Calculated properties

Task: estimate the r²SCAN ΔSCF on r²SCAN+rVV10 geometries result for a surface Hf atom (bonded to 6 O, and to N of the adsorbate; 1.5 Å below the adsorbate-free surface's top heavy atom; one of 2 alike) beside the adsorbed product of the step O-H* + Ta(NtBu)(NEt2)3 → O-Ta(NtBu)(NEt2)2* + HNEt2 on hydroxylated (-111) surface of monoclinic HfO<sub>2</sub> with 2.3 terminal and 2.3 bridging OH groups per nm² (at a coverage of 0.76/nm²) (remark: its lab check passed, but had no case like this; its calibration, in a metal, may not carry over; the product may have lower forms; less sure for a transition metal in a compound).
Answer: E<sub>B</sub>(Hf 4f7/2) (adsorbate-free surface E<sub>vac</sub> = 0, calibrated to one experimental line) 21.20 eV